Simulation summary

* triclinic AsHSe₂ [#2]: r2SCAN+rVV10 abs(CQ) for H 0.113 MHz, highest H NQR frequency 0.088 MHz
* orthorhombic CuCrRhSe₄ [#74]: r2SCAN minimum copper–selenium bond distance d_min 2.37 Å, minimum rhodium–selenium bond distance d_min 2.50 Å, minimum chromium–selenium bond distance d_min 2.51 Å
* CsRbBi2O4 [C2]: r2SCAN electron effective mass along the b axis 0.69 m₀, effective electron mass m*e (∥ [101̄]) 0.83 m₀, me* (22° from c*) 2.1 m₀
* Y5Fe2Bi [I4/mcm]: r2SCAN fractional change in magnetic moment per fractional change in volume 0.65, K 53.1 GPa